Calculated properties

According to r²SCAN, substitutional P on the Al site of the Σ9(221)[1-10] symmetric tilt grain boundary in CsCl-type RuAl (1.25 solute atoms per nm²) (remark: not checked against measurements) has a most-stable-site segregation energy, bulk RuAl same-site reference, negative when bound of -0.63 eV.